DFT results

## a-HfO2 slab with 6.7 surface OH per nm², reaction [C2H5O]* + HfCp(NMe2)3 → NMe2* + [C2H5O]Hf(C5H5)(NMe2)2 (HfCp(NMe2)3 = (cyclopentadienyl)tris(dimethylamido)hafnium) at a full inhibitor layer of ethanol (bound by EtOH + OH* → C2H5O* + H2O; 5.9 per nm²), less one molecule per cell,, supercell area 1.19 nm², p_gas = 10 Pa
transition-state theory on optB88-vdW//r2SCAN+rVV10 results
remark: not checked against measurements; a higher saddle may lie on the way; from a constrained structure, not a true saddle; one patch of a glass that a learned potential made; the constraint may raise the top; with estimated vibrations
log10 of the rate constant of the reaction from the adsorbed state in s⁻¹ (250 °C): -21.8

## monoclinic ZrO2 (space group P21/c), vacancy of Zr, charge -3, spin 1/2, about C1 symmetry, nucleus: O with 2 Zr at 2.06 to 2.12 Å and 1 O at 2.20 Å, with the most spin
HSE06 results
remark: this charge is never the stable one
principal ¹⁷O hyperfine value (smallest in size): 75.2 MHz
principal ¹⁷O hyperfine value (middle in size): 78.0 MHz
principal ¹⁷O hyperfine value (largest in size): -285 MHz
core-polarization part of the isotropic ¹⁷O hyperfine coupling: 104 MHz